Simulation summary

With DD-PBE0 on HSE06 geometries, we obtain for the H_i–N_O pair in monoclinic zirconia [P21/c] (charge +1, spin 1/2, on the O site with 3 Zr at a mean 2.09 Å, about C1 symmetry, nucleus: Zr with 6 O at 2.10 to 2.22 Å, 1 N at 2.22 Å and 1 H at 2.38 Å, 2.22 Å from the atom with the most spin) (remark: this charge is never the stable one; the isotropic part lacks core polarization) a ⁹¹Zr anisotropic hyperfine coupling constant b (A∥ = a + 2b) of -1.54 MHz.